Calculated properties

| compound | space group | case | method | theoretical band gap [eV] |
|---|---|---|---|---|
| InGa4Sb5 | No. 44 | - | hybrid DFT (HSE06) | 0.59 |
| TiNbRh6In4 | No. 139 | - | hybrid DFT (HSE06) | 0.00 |
| MgZn2Se2Te | No. 44 | (100)-oriented surface, 6.2 Å thick film | HISS | 3.37 |
| Lu2Ni2In | - | (100) thin film, ~7 Å thick, outermost Lu replaced by Sc | hybrid DFT (HSE06) | 0.00 |